DFT results

[r2SCAN+rVV10] a-Si₃N₄ surface (4.3 NH₂ nm⁻², 4.3 NH nm⁻²), band of the umbrella of CH3 bonded to N (6 modes per cell) at the reacting site after the step N-H* + Hf(NMe2)4 → N-Hf(NMe2)3* + HNMe2, simulation cell of 1.2 nm² (remark: such values missed their lab check in r2SCAN+rVV10; one small patch, and a learned potential made the glass; the product may have lower forms): harmonic wavenumber of the lowest mode in the band = 1413 cm^-1, highest harmonic frequency in the band = 1447 cm^-1